Simulation summary

Formula, System, Functional, Remark, Result
Si-I, "substitutional Zn next to a C interstitial, net spin moment: 0 μB for charge 0, 1 μB for charge -1, metastable defect configuration for charge 0", DD-r2SCAN, the same atoms are lower as another defect, trap level E_t − E_v (0/-1) 0.51 eV; trap depth E_c − E_t (0/-1) 0.64 eV
interstitial In in a-SiOₓ with stoichiometry parameter x = 1.75, averaged over cells with only the lowest-energy site of each counted, r2SCAN+rVV10 on r2SCAN geometries, not checked against measurements; the glass is a bond-switching model, trap level E_t − E_v (+1/0) 3.17 eV